First-principles data

tetragonal YPdAl5 (P4/mmm) by PET-OMat-S (machine-learned potential) → B0 86 GPa
monoclinic TaTiPtSe6 (Cm), at 2 GPa by HSE06 → DOS within ~0.2 eV of EF 0.283 states/eV per atom
trigonal CsRbTeSe (P3m1) by sX-LDA → theoretical band gap Eg 1.03 eV
orthorhombic In3Al4As6Sb (Imm2) by PBEsol (remark: doubtful) → reciprocal of the direction-averaged inverse hole effective mass 0.114 m_0